Computed values

r2SCAN+rVV10 predicts that the ligand transfer F* + GeCl4 → Cl* + GeFCl3, which hands Cl to a top Hf atom (originally bonded to 5 F and 3 O) on fluorinated monoclinic HfO2(-111), with 18.3 F per nm² (1.31 nm² cell) (remark: other bonds change too; the product has a lower form; the starting site has a lower form; the surface is metastable, as it has a lower form) has a bond distance of the new Cl–Hf bond in the final state of 2.60 Å.

r2SCAN+rVV10 gives the ligand transfer F* + HCl → Cl* + HF, which hands Cl to a top Hf atom (originally bonded to 6 F) on (100) HfF4 (1.52 nm² surface cell) a bond distance of the new Cl–Hf bond in the final state of 2.30 Å.